r2SCAN+U gives YFeSc2O6 in Pc a calculated minimum direct energy gap of 1.70 eV.

r2SCAN gives LiMn2Pd3 in C2/m a magnetic moment per atom of 0.00 μ_B/atom.

r2SCAN gives tetragonal RbN in P4/nmm a volume of 36.7 Å3/atom.

diffusion Monte Carlo on cohesion (with LDA's fixed nodes) predicts that double perovskite Sr$_{2}$YSbO$_{6}$ has an atomisation energy per atom calculated with diffusion QMC of 5.77 eV atom⁻¹.